Simulation summary

gas-phase reaction GeCl3(NEtMe) → GeCl3(NHMe) + C2H4
functional: PBE0-D3(BJ)
magnitude of the imaginary vibrational frequency at the first-order saddle point: 1044 cm^-1
r‡(C···H), breaking: 1.757 Å
r‡(N···C), breaking: 1.590 Å
d(N-H) of the forming bond in the transition state: 1.130 Å